{"formula": "interstitial oxygen in amorphous InGaZnO4", "case": "at a site where it rests at charge 0 as a peroxide ion, with O bonded to Ga at 1.95 Å, Ga at 2.16 Å, and O bonded to Zn at 1.99 Å, Ga at 2.03 Å, Fermi level at the conduction band minimum, against ½O2", "xc": "hybrid DFT (HSE06)", "remark": "a learned potential made the glass; not checked against measurements, and a related check on crystals missed; a single hole may be bound too weakly; one site in one model; includes a lasting rearrangement of the glass", "formation energy (charge -1) [eV]": 0.65}
{"formula": "CH3C(C)(CH3)NH2* on Ru(0001)", "xc": "optB88-vdW//rev-vdW-DF2", "remark": "the same calculation in rev-vdW-DF2 missed its lab check", "formation energy (against CH4(g), NH3(g) and H2(g)) [eV]": 1.87}